DFT results

β-Si3N4(0001) with 6.0 NH2 and 6.0 NH per nm², band of the N-H stretch of weakly hydrogen-bonded NH bonded to two Si (2 modes per cell) at the reacting site before the step N-H* + SiH2I2 → N-SiH2I* + HI, 1.5 nm² cell by r2SCAN+rVV10 (remark: such values missed their lab check in r2SCAN+rVV10) → intensity-weighted ⟨ν̃_harm⟩ 3394 1/cm, ω<sub>harm</sub> (D in place of H) 2479 1/cm